Simulation summary

We ran r2SCAN+rVV10 on one Re atom on free-standing monolayer 1H-WSe2 with one Se vacancy in the upper face (where it lands from above) and found that its Bader charge of Re is 0.01 e, its Hirshfeld moment of Re is 2.44 μB, its net spin moment is 3 μB and its shortest Re-W distance is 2.59 Å.